## L12 Ni3Ge, Ga_Ge, site fraction 1/8
SOGGA results
electronic DOS in a window of about ±0.4 eV centered on the Fermi energy: 0.763 states/eV per atom

## Y3PS2 (P-3m1, #164)
DFT-PBEsol results
electronic DOS in a window of about ±0.2 eV centered on the Fermi energy: 0.361 states/eV per atom

## CuGa2PSe2 (I-4m2)
DFT-PBEsol results
elastic stiffness c44: 47.25 GPa
Poisson's ratio from the Hill-averaged bulk and shear moduli: 0.294
polycrystalline longitudinal sound velocity: 4.892 km/s
v_t (polycrystal): 2.643 km/s
Debye characteristic temperature from elastic data: 318.3 K

## MgHg3Se2Te2 (Pmm2, #25), Al_Hg (next to 2 Se and 2 Te), site fraction 1/12
MACE-MPA-0 (machine-learned potential) results
substitutional energy: -0.7 eV

## 2H-YCuO2 (P63/mmc), Au substituting for Cu, 1 in 8
DFT-HSE06 results
substitutional energy: 0.9 eV

## V7Ni (I4/mmm), Cu substituting for Ni, 1 in 4
MACE-MPA-0 (machine-learned potential) results
substitutional energy: 0.7 eV

## CoPt3, (111)-oriented film, roughly 11 Å in thickness, outermost Co sites occupied by Zn
DFT-PBEsol results
work function φ: 5.4 eV

## MgZnRhO4 (Imma, #74)
optB86b-vdW results
electronic DOS in a window of about ±0.4 eV centered on the Fermi energy: 0.552 states/eV per atom
electron spin polarization in an energy window around E_F: -24.92 %
maximum spin magnetic moment on a single atom: 0.429 μ_B

## Na2MgIrO4 (P2/m, #10)
DFT-PBEsol results
E_form: -1.6 eV per atom

## TiTaCo4Pt2 (Pmm2, #25), neutral Co_Pt (next to 6 Co, 2 Pt and 4 Ta), 32-atom supercell, elemental reference states
r²SCAN+rVV10 results
remark: doubtful
ΔE_f: 0.7 eV

## PdNiAgIn2 (P3m1)
DFT-r2SCAN results
electronic DOS in a window of about ±0.4 eV centered on the Fermi energy: 0.466 states/eV per atom

## RhPt3 (P4/mmm), (110) surface, 5.8 Å film
DFT (LDA) results
remark: doubtful: it includes the strain energy of another functional's geometry
surface energy γ: 2.7 J/m²

## Mg2Zn3Se4Te (R3m, #160), neutral Te_Se (site 4 of 4), supercell size: 40 atoms
DD-r²SCANH results
computed largest gap near E_F: 2.160 eV
computed electronic gap between occupied and empty levels: 2.160 eV

## Co3Sn2Se2 (R-3m, #166), I_Se, site fraction 1/8
PBEsol+DMFT results
highest long-lived on-site d-electron moment in the paramagnetic (PM) phase: 0.434 μ_B
largest instantaneous d-electron local moment: 1.416 μ_B

## Y3Zr2N4 (P-3m1, #164), W_Zr, site fraction 1/8
MS-PBEl results
remark: doubtful: it includes the strain energy of another functional's geometry
substitutional energy: 4.0 eV

## YPdGe2 (P21/m, #11), Hf_Y, site fraction 1/8
DFT-r2SCAN results
electronic DOS in a window of about ±0.4 eV centered on the Fermi energy: 0.314 states/eV per atom

## NbMnAs (P-62m, #189)
DFT-r2SCAN results
remark: not the ground state; doubtful
E_form: -0.5 eV per atom

## BaPt2Ga2 (P4/nmm, #129), (100) surface, 4.4 Å thick layer
DFT-PBEsol results
work function φ: 3.3 eV

## Hf2IrSi2 (Immm, #71)
TM results
computed band gap: 0.0 eV

## CrPd2Au6 (C2/m)
PBEsol+DMFT results
remark: not the ground state
highest long-lived on-site d-electron moment in the paramagnetic (PM) phase: 4.440 μ_B
largest instantaneous d-electron local moment: 4.509 μ_B

## NbSn4S8Se2 (P-3m1, #164), Bi_Se, site fraction 1/6
rVV10 results
remark: doubtful: the cells may differ in a second way, such as a distortion that only some of them made, so their differences needn't come from the stated change
substitutional energy: 0.4 eV

## LaAu2Ge2 (I4/mmm), Zn substituting for Au, 1 in 10
DFT-r2SCAN results
lattice parameter a: 4.445 angstrom
cell parameter along the c axis: 10.53 angstrom
mean distance between the dopant and its 4 nearest neighbours: 2.603 angstrom
change in average atomic volume: -0.599 %

## Sn2Ge3 (Cm), neutral Sn-on-Ge antisite (site 2 of 6), 30-atom cell
DFT (LDA) results
electronic DOS in a window of about ±0.4 eV centered on the Fermi energy: 0.068 states/eV per atom

## Ti3SnC (Pm-3m, #221)
vdW-DF-cx results
electronic DOS in a window of about ±0.4 eV centered on the Fermi energy: 1.137 states/eV per atom
shear modulus (VRH average): 41.39 GPa
VRH-averaged elastic modulus E: 114.1 GPa
elastic stiffness c11: 210.9 GPa
elastic stiffness c12: 130.3 GPa
elastic stiffness c44: 42.13 GPa

## LuFe4Al8 (I4/mmm, #139), neutral Al_Fe, supercell size: 26 atoms
PBEsol+DMFT results
highest long-lived on-site d-electron moment in the paramagnetic (PM) phase: 1.099 μ_B
largest instantaneous d-electron local moment: 1.940 μ_B

## Zr2TiAl3 (P63/mmc, #194), (10-10) surface, 4.7 Å thick layer
r²SCAN+SOC results
work function φ: 3.9 eV

## Y5SiSe5 (P-1, #2), neutral V_Y (site 3 of 3), supercell size: 33 atoms
DFT-HSE06 results
electronic DOS in a window of about ±0.4 eV centered on the Fermi energy: 0.068 states/eV per atom

## calcium hexafluorotitanate (CaTiF6) (Fm-3m, #225), (001) surface, 12.3 Å thick layer
DFT (LDA) results
surface energy γ: 0.4 J/m²

## Mg2ScNbO6 (R3), Cl substituting for O (site 1 of 2), 1 in 24
DD-r²SCANH results
computed largest gap near E_F: 3.466 eV
computed electronic gap between occupied and empty levels: 2.802 eV
total magnetization of the cell: 1 μ_B
maximum spin magnetic moment on a single atom: 0.509 μ_B

## PbSnS2 (P3m1, #156), neutral H_i, 36-atom supercell, elemental reference states
PET-MAD-S 1.6 (machine-learned potential) results
remark: doubtful: it includes the strain energy of another functional's geometry
ΔE_f: 0.8 eV

## Pt2BiTe3 (P-3m1, #164)
DFT-r2SCAN results
electronic DOS in a window of about ±0.4 eV centered on the Fermi energy: 0.399 states/eV per atom

## Ag2Au3In (C2)
SevenNet-l3i5 (machine-learned potential) results
E_form: -0.1 eV per atom